A sheet of Sn3SSe5 (Cm) (2 layers) was studied in PBEsol+D3 (remark: doubtful), where its me* equals 0.31 m_e.
A (001) slab of CrB-type CaSi (5.8 Å thick film) was studied in PET-OMAD-S (machine-learned potential), where its surface energy equals 0.95 J m⁻².
Within HSE06, N substituting for O (3-fold site) in orthorhombic Ba2SiO4 (Pnma) (1 in 16) is found to have a theoretical widest DOS gap near the Fermi level EF of 2.809 eV, a theoretical occupied-unoccupied gap of 2.189 eV, a total spin moment ms of the cell of 1 μ_B and a largest local spin magnetic moment μ_spin of 0.547 μ_B.
InBAsP (Pmn21) was studied in GLLB-SC, where its theoretical band gap Eg equals 0.59 eV.
ScNbO4 (Cmc21) was studied in PBE, where its crystal density equals 4.278 g/cm3, its mean nearest-neighbor separation equals 1.943 Å, its unit-cell parameter a equals 3.698 Å, its unit-cell edge length b equals 16.15 Å, its c lattice constant equals 5.248 Å and its average nearest-neighbor distance around Nb (CN = 6) equals 2.015 Å.
Neutral N_i in AlB2N3 (Cmc21) (48-atom supercell, elemental reference states) was studied in PBE+D3(BJ) (remark: doubtful: it includes the strain energy of another functional's geometry), where its E_f equals 3.87 eV.
Within PBEsol, a (010) slab of TaIrSi2 (Pmn21) (11.2 Å thick film) is found to have a vacuum work function of 4.39 eV.
Within PBEsol, a neutral Cr-on-Nb antisite (site 2 of 2) in CrNb3S6 (P6322) (40-atom cell) is found to have a near-Fermi-level density of states (DOS, window half-width ≈ 0.4 eV) of 0.282 states/eV per atom, a spin polarization near the Fermi level of 51.74 %, a total spin moment ms of the cell of 13.05 μ_B and a largest local spin magnetic moment μ_spin of 2.593 μ_B.